Simulation summary

We ran r2SCAN+D3(BJ)-ATM on Ag2ZnSiO4 [Pc] (-1% uniaxial strain along [001]) and found that its theoretical bandgap is 1.04 eV. We ran DFT-HSE06 on beta-NaN$_{3}$ and found that its theoretical bandgap is 5.33 eV.